YCBr, sheet
functional: GGA-PBEsol
work function φ: 4.57 eV

trigonal tantalum tungsten nitride (TaWN₂) (space group P3m1), (112̄0) facet, slab thickness = 7.6 Å
functional: GGA-PBE
work function φ: 3.65 eV

orthorhombic rhodium ditelluride (RhTe₂) (space group Pnnm), (100) facet, slab thickness = 10.8 Å
functional: GGA-PBE
work function φ: 4.59 eV

monoclinic yttrium aluminum nitride (YAl₂N₃) (space group P2₁/m), (100) facet, slab thickness = 5.6 Å
functional: AM05
work function φ: 2.39 eV

trigonal NbNBr (space group P3m1), sheet, layer count 3
functional: GGA-PBEsol
remark: doubtful
work function φ: 4.78 eV

tetragonal tantalum molybdenum nitride (TaMoN) (space group P4/nmm), (100) facet, slab thickness = 7.7 Å
functional: GGA-PBEsol
work function φ: 4.04 eV

face-centered cubic gold, (111) facet, slab thickness = 21.2 Å
functional: revPBE+D3(BJ)
work function φ: 5.12 eV
experiment: work function 5.3 eV (single crystal, (111) face)

monoclinic Au-Cu-Al compound AuCuAl₂ (space group P2₁/m), (001) facet, slab thickness = 18.9 Å
functional: LDA
work function φ: 4.45 eV